compound, symmetry, method, formation energy per atom [eV atom⁻¹]
Li₂Ni₃O₅, R3̄m, DFT (r2SCAN), -1.45
In₂SnTe₃, P3m1, r²SCAN+rVV10, -0.36
Eu₂Ta₄WMoS₁₂, Amm2, DFT (r2SCAN), -1.45
AlB2-type yttrium disilicide, -, DFT (r2SCAN), -0.55
B20 RuGe, P213, DFT (r2SCAN), -0.26
zirconium tungstate (ZrW₂O₈), P2₁3, DFT (r2SCAN), -2.66
AgZn2BO4, I-42m, DFT (r2SCAN), -1.63
LiSr(CN₂)(OCN), Cmcm, DFT (r2SCAN), -1.01
SiBS₃, Cmc2₁, HSE06+D3, -0.61
MgCd2Sb2, P-3m1, DFT (r2SCAN), -0.20
HfW2O8, P-3m1, hybrid DFT (HSE06), -2.53
V₃Cr₃C, Fd3̄m, DFT (r2SCAN), -0.09